Computed values

1. two-dimensional NbOBr₂ monolayer with the NbOI₂-type lattice, lowest form kept from a search in a 1×1 cell, on the polar form's lattice, space group P2/m: r²SCAN+rVV10 (remark: not checked against measurements; only roughly relaxed, and may have returned to the polar or another known form) energy relative to the polar form 7.00 meV per 8-atom cell, magnitude of the electrostatic potential step across it 0.000 V, thickness between its outer atomic planes 4.21 Å
2. NbOI₂-type phase of monolayer NbOI₂, unpolarized state clamped to the polar lattice, -4% equibiaxial strain: DFT-PBEsol (remark: not checked against measurements; it has no polar well) energy relative to the polar form 0.0 meV per 8-atom cell